Calculated properties

rock-salt CaSe [Fm-3m], -1% biaxial strain in the (001) plane / PBEsol (remark: doubtful) / mean electron mass 0.37 m_e